First-principles data

HSE06 hybrid DFT predicts that CrSeBr in C2/m has a mean electron mass of 0.61 electron masses.